Compound	Symmetry	System	Theory	Remark	Density of states at the Fermi level [states/(eV atom)]
Ir30Ta45N25 (amorphous)	-	melt-quench model	GGA-PBEsol	a learned potential made the glass	0.49
N1 Ta1	Fm-3m	isolated [100] wire in vacuum, 0.74 nm in diameter,, 18-atom Ta9N9 repeat unit	PBEsol + non-self-consistent spin-orbit coupling on rescaled r2SCAN geometries	-	0.232
Ti60Al15N25 (amorphous)	-	melt-quench model	GGA-PBEsol	a learned potential made the glass	0.73
Pd2Al3	P-3m1	free-standing 0.49 nm diameter [2-1-10] nanowire, 5 atoms per repeat, as Al3Pd2	PBEsol + non-self-consistent spin-orbit coupling on rescaled r2SCAN geometries	partly reconstructed from the ideal cut	0.355
Ru	P6_3/mmc	randomly distributed Cu_Ru substitutional defects, 3.1 for every 100 atomic sites of the perfect crystal	GGA-PBEsol	-	0.85
Rh	Fm-3m	randomly placed Sn atoms on Rh sites, 2.9 per 100 lattice sites	LDA on PBEsol geometries	-	1.2
Ti	P63/mmc	free-standing 1.16 nm diameter [2-1-10] nanowire, 18 atoms per repeat	RPBE on rescaled r2SCAN geometries	partly reconstructed from the ideal cut; a lower magnetic state may have been missed	1.45
Re	P6_3/mmc	isolated [0001] wire in vacuum, 1 nm in diameter,, 24 atoms per unit cell	r²SCAN	-	0.790
Al1 Ni1	Pm-3m	randomly distributed Zn_Al substitutional defects, c = 25.0/100 per lattice site, or 50% relative to Al sites only	r2SCAN on PBEsol geometries	-	0.48
Mo45Si30N25 (amorphous)	-	melt-quench model	GGA-PBEsol	a learned potential made the glass	0.48
amorphous Ta48Ti12N40	-	melt-quenched	GGA-PBEsol	one sample is partly crystalline; a learned potential made the glass	0.45
TaC	Fm-3m	free-standing 0.89 nm thick (100) film, 4 atomic layers	r²SCAN	-	0.268